Q: What does r²SCAN give for substitutional Sc on the Hf site neighboring substitutional Nb on the Hf site in monoclinic HfO2 (net charge 0 e)?
A: The Bader atomic charge at a single O site (distance to defect centre: 3.0 Å) is -1.32 e, the Bader atomic charge at a single Hf site (distance to defect centre: 3.1 Å) is 2.65 e, the Bader atomic charge at a single O site (distance to defect centre: 3.2 Å) is -1.31 e, the Bader atomic charge at a single O site (distance to defect centre: 3.6 Å) is -1.31 e, the Bader atomic charge at a single O site (distance to defect centre: 3.8 Å) is -1.35 e and the Bader atomic charge at a single O site (distance to defect centre: 4.0 Å) is -1.35 e.

Q: What does r²SCAN give for an interstitial H atom neighboring substitutional K on the Sn site in alpha-OSn (#129) (charge 0, atom: O with 3 Sn at 2.14 to 2.16 Å and 1 K at 2.60 Å, 2.6 Å from the defect)?
A: The ground-state Bader charge of O is -1.31 e and the defect-induced change in the Bader charge on oxygen is 0.01 e.

Q: What does r2SCAN on r2SCAN+rVV10 geometries give for an O atom (in C6H14O3V; bonded to V; accepting an H bond from O) of the adsorbed product of the step O-H* + VO(OiPr)3 → O-VO(OiPr)2* + iPrOH on hydroxylated α-Al2O3 (0001) facet with bridge-bonded OH at a surface concentration of 15.3/nm² (surface coverage 0.73 nm⁻²) (remark: the product may have lower forms; less sure, as electrons probably drifted into a level that the hole pulls down)?
A: The Bader charge of O with the core hole (hole charge included) is -0.54 e and the ΔN_Bader of the adsorbate (core-hole state minus ground state, overestimates charge transfer) is 0.33.

Task: estimate the r2SCAN on r2SCAN+rVV10 geometries result for an O atom (in C3H10NOSn; bonded to H and Sn, and to Zn of the surface) of the adsorbed product of the step O-SnMe(NMe2)2* + H2O → O-SnMe(NMe2)(OH)* + HNMe2 (earlier: SnMe(NMe2)3 binds at O-H and loses NMe2 as HNMe2) on (0001) face of wurtzite-structure ZnO after hydroxylation, carrying 5.6 OH bridges per nm² (surface coverage 0.92 nm⁻²) (remark: the slab has an unscreened polarization field; the product may have lower forms).
Answer: ground-state Bader charge of O -1.29 e, Bader charge of O with the core hole (hole charge included) -0.85 e and ΔN_Bader of the adsorbate (core-hole state minus ground state, overestimates charge transfer) 0.28

Q: What does r2SCAN on r2SCAN+rVV10 geometries give for an O atom (in CO; bonded to C; one of 2 alike) of the adsorbed product of the step W(CO)5* → W(CO)4* + CO* (earlier: W(CO)6 dissociates at its bond to CO) on Cu(111) (clean surface) (surface coverage 1.14 nm⁻²) (remark: the product may have lower forms)?
A: The ground-state Bader charge of O is -1.04 e, the Bader charge of O with the core hole (hole charge included) is -0.71 e and the ΔN_Bader of the adsorbate (core-hole state minus ground state, overestimates charge transfer) is 1.02.

Task: estimate the r²SCAN result for vanadium (V, which isn't a vacancy) on Si's site in Si2N2O (Cmc21) (charge +1).
Answer: Bader atomic charge at a single O site (distance to defect centre: 3.3 Å) -1.64 e and Bader atomic charge at a single N site (distance to defect centre: 3.5 Å) -2.30 e

Task: estimate the r2SCAN on r2SCAN+rVV10 geometries result for an O atom (in C2H6InO3; bonded to 2 O) of the adsorbed product of the step O-InMe2* + O3 → O-InMe(CH2-OOOH)* (earlier: InMe3 binds at O-H and loses Me as CH4) on hydroxylated bixbyite In2O3(111), with 3.4 bridging OH per nm² (coverage 0.56 per nm²) (remark: the product may have lower forms).
Answer: ground-state Bader charge of O -0.16 e

Task: estimate the r²SCAN result for an interstitial H atom neighboring substitutional O on the P site in zinc-blende GaP (#216) (charge +2, atom: O with 1 H at 0.98 Å and 2 Ga at 2.06 Å, part of the defect).
Answer: ground-state Bader charge of O -1.21 e

Q: What does r2SCAN on r2SCAN+rVV10 geometries give for an O atom (bonded to Ru, and to Si of the surface; one of 2 alike) of intact adsorbed RuO4 on Si0.5Ge0.5(100)-(2×1) with the dangling bond of every dimer atom saturated by one Cl (surface coverage 0.82 nm⁻²) (remark: one random arrangement of the alloy; at best metastable, as a reacted form is lower; a bond of the surface opens)?
A: The ground-state Bader charge of O is -1.19 e and the range of initial-state O 1s core-level shifts among like atoms (max − min) is 0.08 eV.

Task: estimate the r2SCAN on r2SCAN+rVV10 geometries result for an O atom (bonded to C and Hf; one of 4 alike) of intact adsorbed Hf(OEt)4 on amorphous SiO2 with 4.1 OH groups/nm² (surface coverage 0.34 nm⁻²) (remark: one small patch, and a learned potential made the glass; the surface is metastable, as it has a lower form; at best metastable, as a reacted form is lower).
Answer: ground-state Bader charge of O -1.23 e, Bader charge of O with the core hole (hole charge included) -0.70 e, ΔN_Bader of the adsorbate (core-hole state minus ground state, overestimates charge transfer) 0.07 and range of initial-state O 1s core-level shifts among like atoms (max − min) 0.27 eV

Task: estimate the r²SCAN result for N on O's site next to N on O's site in α-quartz GeO2 (P3121) (charge 0, atom: O with 2 Ge at 1.77 Å, 2.4 Å from the defect).
Answer: ground-state Bader charge of O -1.25 e and defect-induced change in the Bader charge on oxygen 0.01 e

Task: estimate the r2SCAN on r2SCAN+rVV10 geometries result for a surface O atom (bonded to H and 2 Ga; level with the adsorbate-free surface's top heavy atom) beside reacted HF (split into F (on Ga) and H (on O)) on adsorbate-free β-Ga2O3(010) (surface coverage 0.73 nm⁻²) (remark: the surface is metastable, as it has a lower form; other products may be lower).
Answer: ground-state Bader charge of O -1.31 e and Bader charge of O with the core hole (hole charge included) -0.80 e